Computed values

AlN(0001) with 2.0 × 10¹⁴ HF/cm² adsorbed on an initial termination of 75% Al–NH<sub>2</sub> and 25% Al–NH<sub>3</sub>, removal of one surface atom as NH3(g), surface unit cell of 1.00 nm² by HSE06//r2SCAN+rVV10 (remark: not checked against measurements; an upper bound; the polar slab has an unscreened field) -> energy required for removal at the least strongly held site found, any ligands being taken from the surface 0.22 eV
adsorbate-free Al(111), C atom (in C4H10Ga; bonded to 3 H and C; one of 2 alike) of reacted GaEt3 (split into C4H10Ga (on Al) and C2H5 (on Al)), surface coverage 0.91 nm⁻² by r2SCAN on r2SCAN+rVV10 geometries (remark: other products may be lower) -> net Bader charge of the carbon atom in the ground state 0.02 e, Bader charge of C with the core hole (hole charge included) -1.07 e, Bader electrons gained by the adsorbate upon core-hole creation (overestimates the charge transfer) 0.64
bare Pt(111), C atom (in C5H5Co; bonded to H, 2 C and Co; one of 5 alike) of the adsorbed product of the step Co(C5H5)(CO)* → Co(C5H5)* + CO* (earlier: CoCp(CO)2 dissociates at its bond to CO), coverage 0.94 per nm² by r2SCAN+rVV10 (remark: the program warned about the relaxation's electronic state; the product may have lower forms) -> bond distance R(C–H) 1.08 Å, C-C bond length (min) 1.42 Å, longest C–C bond length 1.43 Å, bond distance R(C–Co) 2.05 Å, height z (z = 0 at the top heavy atom of the adsorbate-free surface) 3.5 Å
amorphous In-Ga-Zn oxide (In:Ga:Zn = 3:2:1), O atom (bonded to 2 In and 1 Zn at 1.93 to 2.14 Å), defect-free, quenched sample 8 by LAK on r2SCAN geometries (remark: such values missed their lab check; a learned potential made the glass) -> NQCC C_Q for ¹⁷O 3.67 MHz